Computed values

4H-carborundum (P6_3mc, No. 186), interstitial H neighboring the C vacancy (H(i)–V(C)), 4H polytype, charge -1, on the C site with 4 Si at 1.89 Å, atom: Si with 3 C at 1.90 to 1.99 Å and 1 Si at 2.61 Å, 1.7 Å from the defect
functional: HSE06 ΔSCF on r²SCAN geometries
remark: such values missed their lab check; the frozen core may make Si's shifts 10 to 20% too large
Si 2p binding energy shift with respect to the corresponding site in the pristine bulk: -0.71 eV
Si 2p XPS chemical shift vs. the mean of all silicon sites in the defect-free crystal: -0.69 eV

H2O adsorbed on the Al/Co-terminated CoAl(110) surface
functional: detailed balance with unit sticking on r²SCAN+rVV10//rev-vdW-DF2
remark: the same calculation in rev-vdW-DF2 missed its lab check on binding energies; the slab's lower magnetic state isn't used
log10 k_des (s⁻¹) at 200 °C: 10.5
log10 k_des (s⁻¹) at 300 °C: 11.2
log10 k_des (s⁻¹) at 400 °C: 11.6